ZrTaC2 in No. 99 by DFT (r2SCAN) => phonon-limited basal-plane resistivity at room temperature 35.87 μΩ·cm, phonon contribution to the c-axis resistivity at room temperature 20.75 μΩ·cm, electron-phonon coupling parameter 0.837, mean free path of electrons at room temperature 4.601 nm